Calculated properties

The reaction [C4H12NSi]* + Ru(cymene)(chd) → [C4H12NSi]Ru(cymene)* + chd (Ru(cymene)(chd) = (1,3-cyclohexadiene)(p-cymene)ruthenium) at a full inhibitor layer of bis(dimethylamino)dimethylsilane (bound by SiMe2(NMe2)2 + H* → SiC4H12N* + C2H7N; 0.7 per nm²) on SiOCH, modeled as methylated amorphous SiO2 with 2.8 Si-CH3 and 1.4 OH per nm² (1.45 nm² periodic slab model) was studied in ωB97M-V//r2SCAN+rVV10 (remark: not checked against measurements; from a constrained structure, not a true saddle; one patch of a glass that a learned potential made; the products lie above the transition state; the slab may have a lower form; the top may be a constrained point on the way into the layer), where its E_TS − E(separated reactants) equals 1.47 eV.

Within optB88-vdW//r2SCAN+rVV10, the reaction Hf(MeCp)2Me(OMe) → C14H19HfO* + H* (by C-H scission; Hf(MeCp)2Me(OMe) = methoxo(methyl)bis(methylcyclopentadienyl)hafnium) at a full inhibitor layer of butylphosphonic acid (bound by BuPO3H2 → PC4H10O3* + ½ H2; 5.4 per nm²) on clean W(110) (1.48 nm² periodic slab model) (remark: not checked against measurements; from a constrained structure, not a true saddle; the inhibitors move aside, over an unknown barrier) is found to have an E_TS − E(separated reactants) of 7.75 eV, an energy barrier with respect to the adsorbed state of 8.57 eV and a shift of the transition-state energy by the inhibitor, inhibited less uninhibited surface, each at its best site of 9.99 eV.

The reaction N-H* + HfCpCl3 → N-Hf(C5H5)Cl2* + HCl (HfCpCl3 = trichloro(cyclopentadienyl)hafnium) at a full inhibitor layer of acetylacetone (enol) (bound by Hacac + NH2* → C5H7O2* + NH3; 3.4 per nm²), less one molecule per cell, on amorphous Si3N4 with 4.3 NH2 and 4.3 NH per 100 Å² of surface (1.16 nm² periodic slab model) was studied in r2SCAN+rVV10 (remark: not checked against measurements; from a constrained structure, not a true saddle; its edge-sharing tetrahedra may be unusually reactive; one patch of a glass that a learned potential made; the slab has a lower form), where its E_TS − E(separated reactants) equals 1.19 eV, its energy barrier with respect to the adsorbed state equals 2.24 eV and its shift of the transition-state energy by the inhibitor, inhibited less uninhibited surface, each at its best site equals 1.85 eV.